| crystal | space group | method | ε1 at 633 nm | absorptive part ε2 of the complex permittivity for 633 nm light |
|---|---|---|---|---|
| Ga3Rh2La3 | C2/m | DFT-r2SCAN | -3.7 | 21 |
| Pt6Mg2B | P4/mmm | DFT-r2SCAN | -16 | 36 |
| Fe4NbTi3 | P4/mmm | DFT-r2SCAN | 2.5 | 20 |
| Mg8Au2Ga3 | Cmmm | DFT-r2SCAN | -19 | 16 |
| Rh2IrO6 | Pnnm | DFT-r2SCAN | 4.3 | 5.8 |
| Rh3ScC | Pm-3m | DFT-r2SCAN | 20 | 27 |
| YIr2Al4 | Pnma | DFT-r2SCAN | -6.6 | 18 |
| Al3Ga2Zn3 | Immm | DFT-r2SCAN | -45 | 37 |
| Mo5W4Nb | P4/mmm | DFT-r2SCAN | -1.2 | 25 |
| TiRhSi | P-62m | DFT-r2SCAN | 4.0 | 24 |
| In2Au2Sr | I4/mmm | DFT-r2SCAN | -14 | 17 |
| GaPtNb2 | Pmmm | DFT-r2SCAN | 4.7 | 26 |
| InAu4Sr2Ge3 | P-4m2 | DFT-r2SCAN | -3.0 | 12 |
| Pd2RhMo | R3m | DFT-r2SCAN | -16 | 34 |
| CuCoHf2Ge2 | P3m1 | DFT-r2SCAN | 14 | 23 |
| Pd5ScY4 | P4/mmm | DFT-r2SCAN | -6.9 | 7.9 |
| PrB2C2 | P4/mbm | DFT-r2SCAN | 1.1 | 5.7 |
| Ni2NbTe3 | P21/m | r²SCAN+rVV10 | 8.7 | 15 |
| Zn6IrRh | Pmm2 | DFT-r2SCAN | -3.0 | 20 |
| RhNi4Zr | F-43m | DFT-r2SCAN | -3.3 | 24 |
| Al3CuLa3 | C2/m | DFT-r2SCAN | -2.8 | 25 |
| Ag4Pt2Ba3 | C2/m | DFT-r2SCAN | 0.97 | 12 |
| Al3Zn3Zr2 | Pmmm | DFT-r2SCAN | 9.7 | 18 |
| Zr2Ta2Ru | I4/mmm | DFT-r2SCAN | 0.42 | 24 |